Computed values

SiH3(NMe2) adsorbed on bare tetragonal SrTiO3(001), TiO2-ended, undissociated, 0.83 molecules/nm² by r2SCAN+rVV10 (remark: the real surface's reconstruction is left out) -> shortest bond from adsorbate N to surface Ti 2.13 Å, shortest bond from adsorbate H to surface Ti 1.83 Å, shortest bond from adsorbate Si to surface O 1.68 Å, largest change in Si-H bond length on adsorption 0.218 Å, largest change in Si-N bond length on adsorption 0.201 Å, largest change in C-N bond length on adsorption 0.023 Å